DFT results

scalar-relativistic LDA predicts that an isolated As⁰–Sr⁰ atom pair (lowest electronic state found, relative to the separate atoms) (remark: not checked against measurements) has an interaction potential at an internuclear distance of 2.2 Å of -0.685 eV and an interaction potential at an internuclear distance of 2.4 Å of -1.461 eV.

r2SCAN gives Mo in an interstitial position in m-HfO2 (net spin 2 μB at charge +2 and 1 μB at charge +1, in a metastable form at charge +1) (remark: such values missed their lab check) a ΔE_rel at q = +2, initial geometry q = +1 of 0.85 eV, a S (q = +2, from the q = +1 geometry) of 22, an effective mode energy in charge state +2, one-dimensional +2/+1 configuration coordinate of 30 meV, a ΔE_rel at q = +1, initial geometry q = +2 of 0.83 eV, a S (q = +1, from the q = +2 geometry) of 22 and an effective mode energy in charge state +1, one-dimensional +2/+1 configuration coordinate of 30 meV.